First-principles data

Ti2CoNi3Al6 (I4mm) was studied in DFT (r2SCAN), where its DOS within ~0.4 eV of E$_F$ equals 0.596 states/eV per atom, its highest phonon frequency at q = 0 for the cell used in the calculation equals 372.7 cm^-1 and its TiNi$_2$Al$_3$–TiCo$_2$Al$_3$ mixing energy (P4/mmm endmembers as reference) equals 10.98 meV per atom. Within OFR2, Al$_2$GaInSb$_4$ (No. 12) is found to have a DOS within ~0.4 eV of E$_F$ of 0.526 states/eV per atom. As$_4$BaCo$_2$Rh$_2$Sr (No. 21) was studied in DFT (PBEsol), where its DOS within ~0.4 eV of E$_F$ equals 0.739 states/eV per atom, its Hill-averaged shear modulus G$_H$ equals 39.99 GPa, its Hill-averaged Young's modulus equals 103.7 GPa, its highest phonon frequency at q = 0 for the cell used in the calculation equals 281.2 cm^-1, its SrRhCoAs$_2$–BaRhCoAs$_2$ mixing energy (I$\bar{4}$m2 endmembers as reference) equals 5.325 meV per atom and its Poisson's ratio (Hill) equals 0.297. AgAuCa$_2$Co$_2$Ge$_4$ (No. 21) was studied in DFT (r2SCAN) (remark: not the ground state), where its DOS within ~0.4 eV of E$_F$ equals 0.425 states/eV per atom, its spin polarization near the Fermi level equals -15.13 % and its max. atomic spin moment m$_s$ equals 1.707 Bohr magnetons. Within hybrid DFT (HSE06), GaPtY$_2$ (No. 38) is found to have a DOS within ~0.4 eV of E$_F$ of 0.577 states/eV per atom. Nb$_4$Ru (No. 166) was studied in hybrid DFT (HSE06), where its DOS within ~0.4 eV of E$_F$ equals 0.532 states/eV per atom, its Hill-averaged shear modulus G$_H$ equals 75.87 GPa, its Hill-averaged Young's modulus equals 204.0 GPa, its single-crystal elastic constant C11 equals 318.4 GPa, its single-crystal elastic constant C12 equals 152.8 GPa and its single-crystal elastic constant C13 equals 187.4 GPa. Fe$_2$LaO$_9$RuSr$_2$ (No. 164) was studied in r²SCAN+rVV10, where its DOS within ~0.4 eV of E$_F$ equals 0.229 states/eV per atom, its spin polarization near the Fermi level equals -20.06 % and its max. atomic spin moment m$_s$ equals 3.612 Bohr magnetons. Within DFT-LDA, ZrMnCo3Cu (R3m) is found to have a DOS within ~0.4 eV of E$_F$ of 1.214 states/eV per atom, a spin polarization near the Fermi level of -11.56 % and a max. atomic spin moment m$_s$ of 2.138 Bohr magnetons. Within DFT (r2SCAN), ordered Al$_{0.375}$In$_{0.625}$ (No. 38) is found to have a DOS within ~0.4 eV of E$_F$ of 0.441 states/eV per atom and a highest phonon frequency at q = 0 for the cell used in the calculation of 164.0 cm^-1. CdLa$_3$Sn$_2$Zn (No. 44) was studied in AM05, where its DOS within ~0.4 eV of E$_F$ equals 0.903 states/eV per atom. Within optB88-vdW, Pd$_5$Sn$_7$ (No. 107) (-4.5% [100] uniaxial strain, lateral dimensions fixed) is found to have a DOS within ~0.4 eV of E$_F$ of 0.362 states/eV per atom. LuO$_2$Sb (No. 12) was studied in optB86b-vdW, where its DOS within ~0.4 eV of E$_F$ equals 0.187 states/eV per atom. Within SOGGA11, Ti2MoZr6N3 (C2/m) is found to have a DOS within ~0.4 eV of E$_F$ of 0.746 states/eV per atom. Zn3Sn3Sb5P (Cm) was studied in DFT (PBEsol) (remark: doubtful: it relaxed to a cell whose proportions differ from the given one's by over 8%), where its DOS within ~0.4 eV of E$_F$ equals 0.119 states/eV per atom and its ZnSnP$_2$–ZnSnSb$_2$ mixing energy (R3m endmembers as reference) equals 0.296 meV per atom. HfN$_3$W$_2$ (No. 155) was studied in hybrid DFT (HSE06), where its DOS within ~0.4 eV of E$_F$ equals 0.309 states/eV per atom. Within PBEsol+SOC, Se$_5$V$_2$ (No. 11) is found to have a DOS within ~0.4 eV of E$_F$ of 0.526 states/eV per atom, a max. atomic spin moment m$_s$ of 1.176 Bohr magnetons and a highest atom-resolved orbital moment m$_L$ in absolute value of 0.031 Bohr magnetons. Au$_4$BaCaMg$_2$Sn$_2$ (No. 21) was studied in TPSS, where its DOS within ~0.4 eV of E$_F$ equals 0.498 states/eV per atom. Within DFT (PBEsol), MoN$_2$Ti (No. 174) (cell parameters taken from ZrMoN$_2$) is found to have a DOS within ~0.4 eV of E$_F$ of 0.250 states/eV per atom. Within DFT (PBEsol), N$_6$NbTa$_4$V (No. 174) is found to have a DOS within ~0.4 eV of E$_F$ of 0.201 states/eV per atom, a Hill-averaged shear modulus G$_H$ of 184.7 GPa, a Hill-averaged Young's modulus of 463.4 GPa, a single-crystal elastic constant C11 of 533.5 GPa, a single-crystal elastic constant C12 of 220.7 GPa and a single-crystal elastic constant C13 of 163.1 GPa. Hf$_4$N$_4$TiZr (No. 10) was studied in r²SCAN+D3(BJ)-ATM, where its DOS within ~0.4 eV of E$_F$ equals 0.407 states/eV per atom and its Hf$_2$ZrN$_2$–Hf$_2$TiN$_2$ mixing energy (R$\bar{3}$m endmembers as reference) equals 11.40 meV per atom. Within hybrid DFT (HSE06), Ta2Mo4C3N3 (P3m1) is found to have a DOS within ~0.4 eV of E$_F$ of 0.275 states/eV per atom. Within hybrid DFT (HSE06), AsB$_2$GaN$_2$ (No. 156) is found to have a DOS within ~0.4 eV of E$_F$ of 0.113 states/eV per atom. Ge$_3$Hg$_4$S$_4$Sn (No. 156) was studied in DFT-LDA, where its DOS within ~0.4 eV of E$_F$ equals 0.154 states/eV per atom. AuGa$_2$Mg$_4$Pt$_3$ (No. 5) was studied in DFT (r2SCAN), where its DOS within ~0.4 eV of E$_F$ equals 0.298 states/eV per atom, its highest phonon frequency at q = 0 for the cell used in the calculation equals 291.1 cm^-1 and its Mg$_2$Pt$_2$Ga–Mg$_2$Au$_2$Ga mixing energy (Immm endmembers as reference) equals -5.926 meV per atom. Within DFT-LDA, S$_3$W (No. 74) is found to have a DOS within ~0.4 eV of E$_F$ of 0.531 states/eV per atom and a highest phonon frequency at q = 0 for the cell used in the calculation of 513.5 cm^-1. Within DFT (r2SCAN), AgF$_4$Sr (No. 140) is found to have a DOS within ~0.4 eV of E$_F$ of 0.452 states/eV per atom. Within HSE12s, CaMg (No. 65) is found to have a DOS within ~0.4 eV of E$_F$ of 0.705 states/eV per atom. In the lab, Mn3Si (DO3, Fm-3m) shows an ordered moment of 0.19 μB (for Mn, A,C site). Mn$_3$Si (No. 223) was studied in PBEsol+SOC, where its DOS within ~0.4 eV of E$_F$ equals 1.410 states/eV per atom, its max. atomic spin moment m$_s$ equals 0.553 Bohr magnetons and its highest atom-resolved orbital moment m$_L$ in absolute value equals 0.009 Bohr magnetons. Hf$_3$ScZr (No. 8) was studied in DFT (PBEsol), where its DOS within ~0.4 eV of E$_F$ equals 1.387 states/eV per atom, its Hill-averaged shear modulus G$_H$ equals 41.14 GPa, its Hill-averaged Young's modulus equals 107.6 GPa, its highest phonon frequency at q = 0 for the cell used in the calculation equals 201.2 cm^-1, its ScZr$_4$–ScHf$_4$ mixing energy (I4/m endmembers as reference) equals -0.172 meV per atom and its Poisson's ratio (Hill) equals 0.308. ordered Mo$_{0.5}$W$_{0.5}$C (No. 2) was studied in DFT (r2SCAN), where its DOS within ~0.4 eV of E$_F$ equals 0.448 states/eV per atom, its highest phonon frequency at q = 0 for the cell used in the calculation equals 656.1 cm^-1 and its WC–MoC mixing energy (Cmcm endmembers as reference) equals -5.119 meV per atom. Within PBEsol+SOC, Mn$_3$NPt (No. 115) is found to have a DOS within ~0.4 eV of E$_F$ of 0.815 states/eV per atom, a max. atomic spin moment m$_s$ of 2.784 Bohr magnetons and a highest atom-resolved orbital moment m$_L$ in absolute value of 0.046 Bohr magnetons. Within AM05, Ir$_2$O$_8$TaV (No. 71) ((001)-plane biaxial strain: -0.5%) is found to have a DOS within ~0.4 eV of E$_F$ of 0.411 states/eV per atom, a spin polarization near the Fermi level of 29.22 % and a max. atomic spin moment m$_s$ of 1.010 Bohr magnetons.